Calculated properties

DFT (r2SCAN) predicts that PdAuIn2 [P-3m1] has a lattice constant a of 4.229 Å, a lattice constant c of 5.487 Å, a density of 10.41 g/cm³, a mean distance to the nearest neighbour of 2.751 Å and a shortest distance between two atoms of 2.744 Å.
DFT (r2SCAN) gives Cl substituting for S (site 1 of 4) in Cd5ZnS4Se2 [P1] (1 in 8) a lattice constant a of 4.174 Å, a lattice constant b of 6.872 Å, a lattice constant c of 11.10 Å, a mean distance from the doped site to its 4 nearest neighbours of 2.755 Å and a change in volume per atom of 2.533 %.
DFT (r2SCAN) gives substitutional Zr on the vanadium site (next to 8 V) in V7Co [Im-3m] (1/28 substitution) a lattice constant a of 5.915 Å, a mean distance from the doped site to its 8 nearest neighbours of 2.643 Å and a change in volume per atom of 1.979 %.
DFT (r2SCAN) gives La2PdZnAs2O2 [P-4m2] a lattice constant a of 4.103 Å and a lattice constant c of 8.933 Å.
DFT (r2SCAN) predicts that AuCuSn2 [P1] has a lattice constant a of 4.222 Å, a lattice constant b of 5.343 Å and a lattice constant c of 11.29 Å.
DFT (r2SCAN) predicts that substitutional O on the F site (2-fold site) in AgBF5 [P4/n] (doped with 2.5% oxygen) has a lattice constant a of 6.628 Å, a lattice constant c of 4.012 Å, a mean distance from the doped site to its 2 nearest neighbours of 1.917 Å and a change in volume per atom of -0.368 %.
DFT (r2SCAN) predicts that Nb2CrIr9 [P4/mmm] has a lattice constant a of 3.874 Å and a lattice constant c of 11.60 Å.
DFT (r2SCAN) gives Sn substituting for Co in Co3Si [P63/mmc] (1 in 18) a lattice constant a of 4.973 Å, a lattice constant c of 3.973 Å, a mean distance from the doped site to its 12 nearest neighbours of 2.560 Å and a change in volume per atom of 4.507 %.
DFT (r2SCAN) predicts that substitutional Li on the Al site in rock-salt AlN (1/27 substitution) has a lattice constant a of 4.040 Å, a mean distance from the doped site to its 6 nearest neighbours of 2.099 Å and a change in volume per atom of 0.182 %.
DFT (PBEsol) gives a (100) film of SrMg2Ir2 (about 11 Å thick (on the ordered crystal's own axes)) a lattice constant a of 4.369 Å, a lattice constant b of 10.93 Å, a mean distance to the nearest neighbour of 2.636 Å and a height between the outermost atoms of 8.910 Å.
DFT (PBEsol) predicts that half-Heusler TbPtSb has a lattice constant a of 6.539 Å, a density of 11.30 g/cm³, a mean distance to the nearest neighbour of 2.831 Å and a shortest distance between two atoms of 2.831 Å.
DFT (r2SCAN) predicts that TiPd [P4/mmm] has a lattice constant a of 2.818 Å and a lattice constant c of 3.852 Å.
DFT (r2SCAN) gives substitutional Y on the Pd site in pyrite-type PdSe2 (1/8 substitution) a lattice constant a of 6.331 Å, a mean distance from the doped site to its 6 nearest neighbours of 2.866 Å and a change in volume per atom of 4.613 %.
DFT (r2SCAN) predicts that substitutional Cu on the Hg site (site 3 of 3) in Hg3Zn3SeTe5 [Pm] (1/6 substitution) has a lattice constant a of 6.186 Å, a lattice constant b of 4.393 Å, a lattice constant c of 13.17 Å, a mean distance from the doped site to its 4 nearest neighbours of 2.570 Å and a change in volume per atom of -3.081 %.
DFT (r2SCAN) gives Cr substituting for Mg in MgMoN2 [P63/mmc] (1 in 8) a lattice constant a of 2.912 Å, a lattice constant c of 10.52 Å, a mean distance from the doped site to its 6 nearest neighbours of 2.130 Å and a change in volume per atom of 0.067 %.
DFT (r2SCAN) gives Ga6P2As3Sb [Pm] a lattice constant a of 6.954 Å, a lattice constant b of 4.012 Å and a lattice constant c of 9.808 Å.
DFT (r2SCAN) gives substitutional In on the Sn site in orthorhombic SrSnO3 [Pnma] (doped with 12.5% indium) a lattice constant a of 5.751 Å, a lattice constant b of 8.116 Å, a lattice constant c of 5.744 Å, a mean distance from the doped site to its 6 nearest neighbours of 2.135 Å and a change in volume per atom of 1.124 %.
DFT (r2SCAN) gives CaSc2In9 [P4/mmm] a lattice constant a of 4.548 Å and a lattice constant c of 13.73 Å.
DFT (r2SCAN) predicts that MgPd2As [Pnma] has a lattice constant a of 6.660 Å, a lattice constant b of 7.120 Å, a lattice constant c of 5.616 Å, a density of 7.784 g/cm³, a mean distance to the nearest neighbour of 2.559 Å and a shortest distance between two atoms of 2.465 Å.
DFT (r2SCAN) gives substitutional Cl on the P site in TaP [I41md] (1/18 substitution) a lattice constant a of 3.327 Å, a mean distance from the doped site to its 6 nearest neighbours of 2.577 Å and a change in volume per atom of -0.108 %.
DFT (r2SCAN) predicts that body-centered cubic Nb has a lattice constant a of 3.302 Å. As measured, it has a = 3.302 Å.
DFT (r2SCAN) predicts that Zr substituting for Hf in HfIrCuAl [F-43m] (1 in 8) has a lattice constant a of 6.257 Å, a mean distance from the doped site to its 8 nearest neighbours of 2.731 Å and a change in volume per atom of 0.221 %.
DFT (r2SCAN) predicts that PtNi7Ge5Si3 [Pm] has a lattice constant a of 5.282 Å, a lattice constant b of 3.450 Å and a lattice constant c of 11.58 Å.
DFT (PBEsol) predicts that substitutional Mg on the Bi site in a sheet of BiSb3S3Te3 (1/4 substitution) has a lattice constant a of 4.059 Å, a lattice constant b of 7.044 Å, a height between the outermost atoms of 7.415 Å, a mean distance from the doped site to its 6 nearest neighbours of 2.795 Å and a change in area per atom of -1.128 %.
DFT (r2SCAN) gives PtAs [P-3m1] a lattice constant a of 3.845 Å and a lattice constant c of 6.061 Å.
hybrid DFT (HSE06) predicts that substitutional Nb on the Si site in MgSiO3 post-perovskite (1/12 substitution) has a lattice constant a of 2.719 Å, a lattice constant b of 9.134 Å, a lattice constant c of 6.719 Å, a mean distance from the doped site to its 6 nearest neighbours of 2.004 Å and a change in volume per atom of 3.126 %.
DFT (r2SCAN) predicts that substitutional Cu on the Si site in CdSiP2 [I-42d] (1/10 substitution) has a lattice constant a of 5.680 Å, a lattice constant c of 10.52 Å, a mean distance from the doped site to its 4 nearest neighbours of 2.255 Å and a change in volume per atom of -0.063 %.
DFT (r2SCAN) gives Sr3Pt4Ge2 [C2/m] a lattice constant a of 11.53 Å, a lattice constant b of 4.307 Å, a lattice constant c of 9.135 Å, a density of 9.394 g/cm³, a mean distance to the nearest neighbour of 2.687 Å and a β of the conventional cell of 112.1 °.
DFT (r2SCAN) gives NbPdSi [P-62m] a lattice constant a of 6.423 Å, a lattice constant c of 3.806 Å, a density of 8.332 g/cm³, a mean distance to the nearest neighbour of 2.512 Å and a shortest distance between two atoms of 2.429 Å.
DFT (r2SCAN) gives Al4NPAs2 [Pmm2] a lattice constant a of 3.743 Å, a lattice constant b of 7.583 Å and a lattice constant c of 5.212 Å.
DFT (r2SCAN) gives substitutional Bi on the Te site (6-fold site) in K2Te3 [Pnma] (1/24 substitution) a lattice constant a of 16.38 Å, a lattice constant b of 10.15 Å, a lattice constant c of 4.691 Å, a mean distance from the doped site to its 2 nearest neighbours of 2.921 Å and a change in volume per atom of 0.394 %.
hybrid DFT (HSE06) gives NiSeO3 [Pnma] (remark: not the ground state) a lattice constant a of 5.902 Å, a lattice constant b of 7.543 Å, a lattice constant c of 4.950 Å, a density of 5.596 g/cm³, a mean distance to the nearest neighbour of 1.787 Å and a shortest distance between two atoms of 1.712 Å.